Computed values

crystal	case	method	remark	initial-state Ga 1s core-level binding energy shift relative to the Ga average in the defect-free film [eV]	initial-state ΔBE(Ga 1s) vs. the same atom without the defect [eV]
amorphous Ga-Zn mixed oxide with a molar Ga-to-Zn ratio of 2:1	Ga atom (bonded to 4 O; 3.52 Å from the defect) at an O vacancy (charge 0; the missing O was bonded to 2 Ga and 1 Zn; nearest metals Ga at 1.4 Å, Ga at 1.7 Å, Zn at 2.1 Å, Ga at 3.5 Å and Ga at 3.8 Å)	r2SCAN	not checked against measurements; a learned potential made the glass; with the core hole its sign may differ	0.03	0.04